Computed values

DFT (r2SCAN) gives the tin-sulfur pair (Sn_Si–S_O) in α-quartz silica in P3₂21, trigonal (net spin 1 μB at charge +1 and 0 μB at charge 0) (remark: such values missed their lab check) an effective vibrational quantum ħΩ at charge +1 along the generalized coordinate Q between charge states +1 and 0 of 16 meV, a structural relaxation energy of the q = 0 state from the atomic positions of the q = +1 state of 1.13 eV, an electron–phonon coupling strength (Huang–Rhys factor) in charge state 0, from the geometry of charge state +1 of 41, an effective vibrational quantum ħΩ at charge 0 along the generalized coordinate Q between charge states +1 and 0 of 21 meV and a free-to-bound emission linewidth at 0 K (electron capture in charge state +1) of 0.56 eV.
DD-r2SCAN gives magnesium at the zirconium position in monoclinic zirconia in P2₁/c, monoclinic (net spin 1 μB at charge -1 and 0 μB at charge -2) (remark: one charge is never the lowest (negative U); such values missed their lab check) an effective vibrational quantum ħΩ at charge -1 along the generalized coordinate Q between charge states -1 and -2 of 38 meV, a structural relaxation energy of the q = -2 state from the atomic positions of the q = -1 state of 1.48 eV, an electron–phonon coupling strength (Huang–Rhys factor) in charge state -2, from the geometry of charge state -1 of 32, an effective vibrational quantum ħΩ at charge -2 along the generalized coordinate Q between charge states -1 and -2 of 42 meV and a free-to-bound emission linewidth at 0 K (electron capture in charge state -1) of 0.61 eV.